Computed values

Formula	Symmetry	System	Theory	Volume per atom [A^3/atom]
Zr2InC MAX phase	P63/mmc, no. 194	-3% biaxial strain in the (0001) plane	DFT (PBEsol)	17.1